DFT results

| Compound | Space group | System | Method | Remark | Result |
|---|---|---|---|---|---|
| LaCu4P3 | P4/mmm | neutral P-on-Cu antisite, 32-atom cell, from the pure elements | PBEsol | - | energy of formation 1.44 eV |
| Cu$_{4}$ZnAl$_{3}$ | Pmma | - | rMS-RPBEl | - | density of states within about 0.4 eV of the Fermi energy 0.201 states/eV per atom |
| Sr$_{3}$PdSn$_{3}$Bi$_{2}$ | - | (10-10) film, film thickness ~14 Å, plane indexed on the ordered lattice, Ca replacing the outermost Sr atoms | HSE06 | - | density of states within about 0.2 eV of the Fermi energy 0.246 states/eV per atom |
| Ti$_{5}$Si$_{3}$O | P6$_{3}$/mcm | - | HSE06 | - | formation energy from the elements -1.32 eV per atom |
| (11$\bar{2}$0) tungsten dinitride surface | P6$_{4}$22 | 9.7 Å thick film | r2SCAN+D3(BJ) | - | surface energy σ 2.79 J/m^2 |
| LiFeO$_{3}$ | P1 | point defect Ru$_{Fe}$ (site 2 of 2), 1 of 6 replaced | HISS | not the ground state; doubtful | theoretical widest DOS gap near the Fermi level E$_{F}$ 2.076 eV |
| (101) TiNbGe surface | P4/nmm | 9.7 Å thick film | HISS | - | density of states within about 0.2 eV of the Fermi energy 0.661 states/eV per atom |
| (110) ZrW$_{2}$MoN$_{2}$ surface | P4mm | 6.4 Å thick film | r2SCAN | - | mean distance to the closest neighbouring atom 2.153 Å; separation of the film's two opposite outermost atomic planes 4.726 Å; smallest interatomic separation 1.990 Å |
| Cu3AlS4 | I-42m | neutral Cu vacancy (site 2 of 2), 40-atom cell, from the pure elements | optB88-vdW | doubtful: it includes the strain energy of another functional's geometry | energy of formation 1.49 eV |
| K2Cd3SnP4 | Cm | - | r2SCAN | - | cell length a 17.77 Å; lattice parameter b 4.313 Å; cell parameter along the c axis 7.498 Å; ρ$_{calc}$ 4.194 g/cc; mean distance to the closest neighbouring atom 2.699 Å; β (conventional cell) 114.9 degrees |
| Li$_{2}$Ga$_{2}$Se$_{3}$S | C2 | - | HSE06 | - | strong-absorption onset (α = 10 μm⁻¹) 4.102 eV; optical reflectance for 589 nm light 16.11 %; refractive index at 589 nm 2.341; 589 nm extinction coefficient 0.000; refractive index at 193 nm 2.562; 193 nm extinction coefficient 1.594 |
| InGa$_{3}$As$_{2}$Sb$_{2}$ | P$\bar{4}$m2 | - | HSE06 | - | V/N 27.2 Å³ per atom |